* Fr3(HSeO4)(SeO4) (space group Cm): r²SCAN H 1s PDOS per atom integrated over occupied states 0.4, occupied H 1s band center relative to the valence band maximum -7.11 eV, Se 4p PDOS per atom integrated over occupied states 1.4, occupied Se 4p band center relative to the valence band maximum -4.95 eV, O 2p PDOS per atom integrated over occupied states 4.9, occupied O 2p band center relative to the valence band maximum -1.99 eV
* K2ZnI4 (space group P21): r2SCAN+rVV10 K 3p PDOS per atom integrated over occupied states 6.0, occupied K 3p band center relative to the valence band maximum -12.78 eV, Zn 3d PDOS per atom integrated over occupied states 10, occupied Zn 3d band center relative to the valence band maximum -5.94 eV, I 5p PDOS per atom integrated over occupied states 5.6, occupied I 5p band center relative to the valence band maximum -1.13 eV
* ZnGaAlTe4 (space group I-4): r2SCAN+rVV10 Te 5s PDOS per atom integrated over occupied states 1.7, occupied Te 5s band center relative to the valence band maximum -10.90 eV, Te 5p PDOS per atom integrated over occupied states 4.5, occupied Te 5p band center relative to the valence band maximum -2.32 eV
* Sr2Cu2ZnO2S2 (space group I4/mmm): r²SCAN S 3p PDOS per atom integrated over occupied states 5.2, occupied S 3p band center relative to the valence band maximum -4.07 eV
* KSnS4 (space group P21/c): r2SCAN+rVV10 K 3p PDOS per atom integrated over occupied states 6.0, occupied K 3p band center relative to the valence band maximum -13.41 eV, Sn 5s PDOS per atom integrated over occupied states 1.2, occupied Sn 5s band center relative to the valence band maximum -8.11 eV, Sn 5p PDOS per atom integrated over occupied states 2.0, S 3p PDOS per atom integrated over occupied states 4.5
* Zr2Zn16Ga (space group R3m): r²SCAN Ga 4p PDOS per atom integrated over occupied states 3.5, normalized first moment of the occupied Ga 4p projected density of states about EF -3.98 eV
* Sc3V3Ru10B4 (space group Amm2): r²SCAN B 2p PDOS per atom integrated over occupied states 2.4, normalized first moment of the occupied B 2p projected density of states about EF -4.07 eV
* YAc(BO3)2 (space group C2/c): r²SCAN Y 4d PDOS per atom integrated over occupied states 1.1, occupied Y 4d band center relative to the valence band maximum -3.31 eV, Ac 6d PDOS per atom integrated over occupied states 1.0, occupied Ac 6d band center relative to the valence band maximum -2.97 eV, Ac 5f PDOS per atom integrated over occupied states 0.4, occupied Ac 5f band center relative to the valence band maximum -2.51 eV